{"formula": "θ-Al2O3", "case": "substitutional Hf on the Al site next to interstitial H (Hf_Al–H_i), charge +1, spin 1/2, on the Al site with 6 O at a mean 1.93 Å, about Cs symmetry, nucleus: H with 1 O at 1.09 Å and 1 Hf at 2.48 Å, part of the defect and with the most spin", "xc": "r2SCAN on HSE06 geometries", "remark": "this charge is never the stable one", "isotropic ¹H hyperfine coupling a [MHz]": 159, "axial ¹H hyperfine coupling b (A∥ = a + 2b) [MHz]": 26.9, "net spin on the atom (in its Voronoi cell) [electrons]": 0.345}
{"formula": "rutile O2Ti", "case": "substitutional Mo on the Ti site (Mo_Ti), charge +1, spin 1/2, about Cs symmetry, nucleus: Ti with 6 O at 1.91 to 2.02 Å, 2.99 Å from the atom with the most spin, mean of 2 alike", "xc": "r2SCAN on HSE06 geometries", "remark": "hardly checked against measurements for such a metal; its structure isn't quite that of the measured centre; in a test radical the isotropic part was over 25% off the all-electron value", "isotropic ⁴⁷Ti hyperfine coupling a [MHz]": -9.73, "axial ⁴⁷Ti hyperfine coupling b (A∥ = a + 2b) [MHz]": 0.16}
{"formula": "NV", "sg": "Fm-3m, cubic", "case": "under (001)[110] shear, all other stress components relaxed", "xc": "DFT (r2SCAN)", "remark": "in r2SCAN the structure is unstable, or nearly so, even before it's strained; run without spin, though a magnetic state lies lower at the highest stress", "shortest V-N distance (among the unstrained crystal's neighbours, at the highest stress) [Å]": 2.02, "longest V-N distance (among the unstrained crystal's neighbours, at the highest stress) [Å]": 2.29}
{"formula": "elementary step AlCl3* → AlCl2* + Cl* on IrAl(110) (Al/Ir termination, Ir precoverage 15.6 nm⁻²)", "case": "slab cell with a surface area of 1.02 nm²", "xc": "rev-vdW-DF2", "remark": "this method missed its lab check on clean surfaces' barriers; the clean surface's value is doubtful", "energy of the transition state less that on the clean surface, both relative to the gas [eV]": -0.20}
{"formula": "α-cristobalite SiO2(101) surface with 4.9 single silanol groups per nm²", "case": "N atom (in C4H12N2Sb; bonded to 2 C and Sb; one of 2 alike) of the adsorbed product of the step O-H* + Sb(NMe2)3 → O-Sb(NMe2)2* + HNMe2, areal coverage of 0.61 per square nanometer", "xc": "HSE06 ΔSCF on r2SCAN+rVV10 geometries", "remark": "its lab check passed, but had no case like this; the product may have lower forms; less sure, as electrons probably drifted into a level that the hole pulls down", "core-level N 1s binding energy (from the vacuum level of the adsorbate-free surface, calibrated to one measured line) [eV]": 403.91}
{"formula": "Co diffusion along the Σ17 (410)[001] symmetric tilt grain boundary in fcc Cu", "xc": "DFT (PBEsol)", "remark": "the same calculation in r2SCAN missed its lab check; may depend on the cell's width", "activation energy in the easiest direction minus the bulk's [eV]": -1.79, "activation energy in the easiest direction minus the bulk's, plus the segregation energy [eV]": -1.80}
{"formula": "Co(CH2CHCH2)(CO)2 adsorbed on the Co/Si-terminated CoSi2(110) surface", "xc": "rev-vdW-DF2", "longest C-O bond length within the adsorbate [Å]": 1.17}
{"formula": "interstitially dissolved oxygen just under the stepped (211) face of rhodium", "case": "weakest-bound O at 9.9 atoms/nm² (7/cell), most stable site at 2.15–4.3 Å depth, others still adsorbed", "xc": "r2SCAN+rVV10 on rescaled rev-vdW-DF2 geometries", "remark": "the same calculation in rev-vdW-DF2 missed its lab check on pure metals; the slab may have a lower magnetic state", "energy relative to O on the surface [eV]": 1.92}
{"formula": "RuSi", "sg": "Pm-3m, cubic", "case": "Nb_i diffusion", "xc": "DFT (r2SCAN)", "remark": "not checked against measurements", "energy of the true interstitial above the lowest form, where it takes a host atom's site [eV]": 1.76}
{"formula": "TaN", "sg": "P-6m2", "case": "cleavage through a sheet of S on N sites in the (10-10) plane, WC-type structure, 2.95 S per nm² or 1 per 4 primitive cells of the plane, neutral cell, cut between atomic planes 1.70 Å apart, with N outermost on one side and Ta on the other", "xc": "DFT (r2SCAN)", "remark": "r2SCAN probably overstates the clean faces' magnetism", "rigid separation energy (at a rigid opening of 0.25 Å) [J/m²]": 0.644, "rigid separation energy (at a rigid opening of 0.45 Å) [J/m²]": 1.679, "rigid separation energy (at a rigid opening of 0.55 Å) [J/m²]": 2.250, "rigid separation energy (at a rigid opening of 0.65 Å) [J/m²]": 2.822, "rigid separation energy (at a rigid opening of 0.9 Å) [J/m²]": 4.100, "rigid separation energy (at a rigid opening of 1.4 Å) [J/m²]": 5.224}
{"formula": "bare monoclinic ZrO2(-111)", "case": "ordered monolayer of the thiol C7H8S (R-SH → RS* + H*, R = benzyl, H* on a surface anion), 4.51 molecules per nm², 2 per cell", "xc": "r2SCAN+rVV10 on rev-vdW-DF2 geometries", "remark": "not checked against measurements; protons moved, so the layer isn't quite the equation's product", "reaction energy per molecule (from the uncoated surface and the gas, negative if favourable) [eV]": -1.64}
{"formula": "gaseous SiMe3(hfac)", "case": "name: (hexafluoroacetylacetonato)trimethylsilane", "xc": "ωB97M-V//ωB97X-D3(BJ)", "C 2p share of the orbital emptied by vertical ionization [%]": 58, "O 2p share of the orbital emptied by vertical ionization [%]": 35, "root-mean-square radius of the orbital emptied by vertical ionization [Å]": 1.9}
{"formula": "the reaction cyclo[CH2CH2CH2CHCH]* → cyclo[CH2CH2CHCHCH]* + H* on Si-terminated HfSi(210) (axes b < c < a)", "xc": "r2SCAN+rVV10//rev-vdW-DF2", "remark": "the same calculation in rev-vdW-DF2 missed its lab check", "activation barrier from the adsorbed reactant [eV]": 0.90, "energy of the transition state relative to the gas-phase reactant [eV]": -0.12}
{"formula": "α-quartz GeO2", "sg": "P3121, trigonal", "case": "Sn_i diffusion, path: the lowest for long-range travel along one line, charge +2", "xc": "DFT (r2SCAN)", "remark": "not checked against measurements", "migration barrier [eV]": 0.19, "migration volume (positive if pressure raises the barrier) [Å³]": -1.0, "slope of the migration barrier with tensile biaxial strain in the (001) plane [meV/%]": 2, "slope of the migration barrier with tensile strain under uniaxial stress along [100] (minimum over orientations) [meV/%]": -74, "slope of the migration barrier with tensile strain under uniaxial stress along [100] (maximum over orientations) [meV/%]": 44}
{"formula": "zinc-blende InP", "sg": "F-43m", "case": "N on P's site next to O on P's site, charge 0, spin 1/2, about Cs symmetry, nucleus: In with 1 N at 2.23 Å and 3 P at 2.58 to 2.59 Å, 3.72 Å from the atom with the most spin", "xc": "hybrid DFT (HSE06)", "remark": "the isotropic part lacks core polarization", "principal ¹¹⁵In hyperfine value (smallest in size) [MHz]": 164, "principal ¹¹⁵In hyperfine value (middle in size) [MHz]": 166, "principal ¹¹⁵In hyperfine value (largest in size) [MHz]": 190}
{"formula": "(001)-oriented polar orthorhombic Hf0.5Zr0.5O2 (space group Pca2_1) between short-circuited titanium-terminated TiN(111) electrodes", "case": "8 cation planes thick, ordered alloy, rock-salt TiN strained to fit the film, abrupt single-domain model, polarization counted from cubic fluorite, with Ta in place of the metal of the electrode's first plane at its top interface, at the top electrode", "xc": "spin-polarized r2SCAN+rVV10 on geometries relaxed without spin", "remark": "the same calculation in r2SCAN+rVV10 missed its lab check; includes any change in the interface's bonding", "change in the electron barrier on polarization switching (pointing away from the electrode minus toward it) [eV]": -0.35}
{"formula": "single Mn adatom on the Nb(100) surface", "xc": "RPBE", "remark": "the same calculation in r2SCAN+rVV10 missed its lab check on barriers; functionals disagree on its spin", "hopping diffusion barrier in the easiest direction [eV]": 0.933}
{"formula": "AlN", "sg": "F-43m, cubic", "case": "under (111)[-1-12] shear, all other stress components relaxed", "xc": "DFT (r2SCAN)", "distance between the Al-N neighbours that the load stretches most (at 0% shear strain) [Å]": 1.891, "distance between the Al-N neighbours that the load stretches most (at 1.4% shear strain) [Å]": 1.891, "distance between the Al-N neighbours that the load stretches most (at 3.5% shear strain) [Å]": 1.892, "distance between the Al-N neighbours that the load stretches most (at 7% shear strain) [Å]": 1.894, "distance between the Al-N neighbours that the load stretches most (at 10.5% shear strain) [Å]": 1.899, "distance between the Al-N neighbours that the load stretches most (at 14% shear strain) [Å]": 1.906}
{"formula": "elementary step SiH3Cl* → SiH2Cl* + H* on the Si termination of NbSi2(10-12) at 9.1 nm⁻² Cl precoverage", "case": "slab cell with a surface area of 1.53 nm²", "xc": "harmonic transition-state theory on rev-vdW-DF2", "remark": "this method missed its lab check on clean surfaces' barriers; the layer has a lower arrangement that the search missed; the surface itself rearranges; counts from the reactant's rearranged layer; the top may be too high, as its layer is in a higher form than the reactant's; the search may have missed a lower arrangement of the layer; may include a further rebuilding of the surface; the barrier may be far too high, as the top wasn't joined to the reactant; no saddle, as the path falls straight to the products", "log10 of the reaction probability per collision from the gas (300 °C, if the layer doesn't block it)": -7.7}
{"formula": "Ni", "sg": "Fm-3m, cubic", "case": "freestanding 2.94-nm-thick (100)-oriented thin film, number of atomic layers N = 17", "xc": "r2SCAN on rescaled PBEsol geometries", "remark": "not checked against measurements", "excess energy over the bulk crystal (0 K) [eV/atom]": 0.112, "excess energy per nominal surface area (0 K) [J/m²]": 2.53}
{"formula": "amorphous multicomponent oxide with In, Ga and Zn cations in a mole ratio of 2:1:1", "case": "Ga atom (bonded to 5 O; 3.91 Å from the defect) at an O vacancy holding one H (charge +1; as H on metal; the missing O was bonded to 3 In and 1 Zn; nearest metals In at 2.0 Å, Zn at 2.0 Å, In at 2.3 Å, In at 2.4 Å and Ga at 3.2 Å)", "xc": "HSE06 on r2SCAN geometries", "remark": "such values missed their lab check; a learned potential made the glass", "quadrupole coupling C_Q of ⁷¹Ga [MHz]": 14.4}
{"formula": "pristine (110) face of RuO2", "case": "ordered monolayer of the alcohol C12H26O (R-OH → RO* + H*, R = dodecyl, H* on a surface anion)", "xc": "BEEF-vdW on rev-vdW-DF2 geometries", "remark": "not checked against measurements; r2SCAN+rVV10's magnetism here may be an artefact; a small difference, which magnifies errors; at one density or more, protons moved, so the layer isn't quite the equation's product; at one density or more, without spin, though the layer may be magnetic", "reaction energy per added molecule (on going from 3.40 to 5.10 per nm², negative if favourable) [eV]": -1.5}
{"formula": "pristine Ru(0001) slab", "case": "band of the antisymmetric deformation of CH3 bonded to N (mixed with the umbrella of CH3 bonded to N; the lower in wavenumber of 2 such; 4 modes per cell) at the reacting site after the step Ta(NMe2)5 → Ta(NMe2)4* + NMe2*, 1.0 nm² per periodic cell", "xc": "r2SCAN+rVV10", "remark": "the product may have lower forms", "share of the named motion in the band [%]": 68}
{"formula": "amorphous indium-gallium oxide (1:1 In:Ga)", "case": "Ga atom (bonded to 4 O; 2.94 Å from the defect) at an O vacancy with one H 4.3 Å away (charge -1; as H on metal; the missing O was bonded to 1 In and 2 Ga; the metals nearest to the vacant site are Ga at 1.6 Å, Ga at 1.7 Å, In at 1.8 Å, Ga at 2.7 Å and Ga at 4.2 Å)", "xc": "HSE06 on r2SCAN geometries", "remark": "such values missed their lab check; a learned potential made the glass; metals trap two of the electrons, and in HSE06 such forms are almost never as stable as charge +1", "quadrupole coupling C_Q of ⁷¹Ga [MHz]": 10.2}
{"formula": "the gas-phase dissociation Ru(allyl)Cl(CO) → RuCl(CO) + allyl", "xc": "CCSD(T)//ωB97X-D3(BJ)", "remark": "not checked against measurements; a large triples correction; a ground state's spin is unsure", "bond dissociation energy at 0 K [eV]": 3.49}
{"formula": "AsGa", "case": "substitutional Be on the Ga site next to substitutional Sn on the Ga site (Be_Ga–Sn_Ga), charge state 0, Cs symmetry", "xc": "RPBE at r2SCAN's lattice", "mean distance from Be to 4 As neighbours (for the defect's Be, 64-site cell, one k-point) [Å]": 2.260}
{"formula": "Si2CN4", "sg": "Aea2", "case": "Pt on C's site", "xc": "G0W0 from r2SCAN + r2SCAN relaxation energies", "remark": "spin-orbit coupling matters here, and is left out; less sure for a partly filled d or f shell; the host's gap may be too narrow; not converged with the cell's size; not checked against measurements", "transition level above valence band (0/-1) [eV]": 3.71}
{"formula": "amorphous indium-zinc oxide (1:5 In:Zn)", "case": "O atom (neighbours Zn at 1.89 Å (which has 3 O), Zn at 1.94 Å (4 O), Zn at 1.98 Å (4 O), Zn at 2.00 Å (4 O); 3.04 Å from the defect) at an O vacancy (charge +2; the missing O was bonded to 1 In and 3 Zn; nearest metals Zn at 2.4 Å, Zn at 2.5 Å, Zn at 2.7 Å, Zn at 3.1 Å and In at 3.1 Å), spectral broadening 1 eV, measured ZnO peak used as the energy calibration standard", "xc": "r2SCAN with half a core hole", "remark": "such values missed their lab check; a learned potential made the glass; includes a lasting rearrangement of the glass", "onset of the O K-edge absorption (where the cross-section reaches 0.25 Mb) [eV]": 531.71, "centroid of the O K-edge absorption (over 528 to 548 eV) [eV]": 539.04, "peak energy of the O K-edge absorption (1st of 2 peaks) [eV]": 533.6, "peak energy of the O K-edge absorption (2nd of 2 peaks) [eV]": 537.8}
{"formula": "SiCl4 adsorbed on silicon-terminated PtSi(011) (lattice axes b < a < c) with a precoverage of 5.7 Cl per nm²", "case": "slab cell with a surface area of 1.58 nm²", "xc": "RPBE//rev-vdW-DF2", "remark": "the same calculation in rev-vdW-DF2 missed its lab check on clean surfaces; the surface itself rearranges", "adsorption energy (negative if bound) [eV]": 0.17, "change in adsorption energy from the clean surface (positive if weaker) [eV]": -0.08}
{"formula": "the aqueous cleavage of the Al-Sb bond of AlCl2(H2O)-SbH2 (a cluster model of AlSb) by HCl", "case": "3 further explicit waters, etchant at 1 mol/L, its parts already together, direct path with no adduct", "xc": "r2SCAN-D4/SMD//B3LYP-D4", "remark": "this method missed its lab check; includes the metal's uptake of water; the metal may hold too few waters", "Gibbs energy of the reactant complex relative to the separated reactants (25 °C) [kJ/mol]": 3.2, "Gibbs energy of the first transition state relative to the separated reactants (H transfer, 25 °C) [kJ/mol]": 23.1, "Gibbs energy of the intermediate relative to the separated reactants (with the bond whole and no new group other than water on the metal, 25 °C) [kJ/mol]": -62.4, "Gibbs energy of the second transition state relative to the separated reactants (Al-Cl forms and Al-Sb breaks, 25 °C) [kJ/mol]": 0.2, "Gibbs energy of the product complex relative to the separated reactants (25 °C) [kJ/mol]": -83.8}
{"formula": "Al(CH3CH(CH2)CH3)2(Me-amd) adsorbed on Al-terminated RuAl(100)", "case": "Me-amd: N,N'-dimethylacetamidinate", "xc": "optB88-vdW//rev-vdW-DF2", "remark": "the same calculation in rev-vdW-DF2 missed its lab check on binding energies", "harmonic free energy of adsorption at 10 Pa (300 °C) [eV]": 0.04, "harmonic free energy of adsorption at 10 Pa (400 °C) [eV]": 0.38}
{"formula": "amorphous gallium-zinc oxide (1:1 Ga:Zn)", "case": "O atom (bonded to 1 Ga and 2 Zn; 3.45 Å from the defect) at interstitial H (charge +1; as a hydroxyl; nearest metals Ga at 2.4 Å, Zn at 2.6 Å, Ga at 3.2 Å, Zn at 3.4 Å and Zn at 3.6 Å)", "xc": "HSE06 on r2SCAN geometries", "remark": "such values missed their lab check; a learned potential made the glass; includes a lasting rearrangement of the glass", "quadrupole coupling C_Q of ¹⁷O [MHz]": 4.40}